crystal	space group	system	method	wavenumber below which modes carry 50% of the heat in a polycrystal with 100 nm grains [cm⁻¹]	wavenumber below which modes carry 90% of the heat in a polycrystal with 100 nm grains [cm⁻¹]
Ba$_2$MgAsP	Cmc2$_1$	temp. 600 K	r2SCAN+rVV10	42	163
Sr3As2	Pnma	at 600 K	r2SCAN+rVV10	48	119
Ba4AlSbO8	Cmmm	at 300 K	DFT (r2SCAN)	68	336
AgAlSeS	Cc	at 300 K	DFT (r2SCAN)	42	347
Ba2AsP	Cm	at 300 K	r2SCAN+rVV10	50	106
Cu3NbTeSe3	R3m	at 300 K	DFT (r2SCAN)	46	79
BaMg$_2$Se$_3$	Immm	temp. 300 K	r2SCAN+rVV10	77	201
Li10Zn4O9	P42/nmc	at 300 K	DFT (r2SCAN)	78	273
Ce$_3$FeAlS$_7$	P6$_3$	temp. 300 K	DFT (r2SCAN)	42	133
NaZr2(PO4)3	R-3c	at 300 K	DFT (r2SCAN)	75	263
Ga$_2$VMoO$_6$	C2/c	temp. 300 K	r2SCAN+U	86	242
BaSrMnS$_3$	Pnma	temp. 600 K	r2SCAN+rVV10	49	122
Ba$_2$Cu$_2$Cd$_2$S$_5$	C2/m	temp. 300 K	DFT (r2SCAN)	52	100
CoVO$_3$	P$\bar{1}$	temp. 600 K	r2SCAN+U	104	316
Na$_6$CdO$_4$	P4$_2$/nmc	temp. 300 K	DFT (r2SCAN)	60	210
half-Heusler HoNiBi	-	temp. 300 K	DFT (r2SCAN)	76	122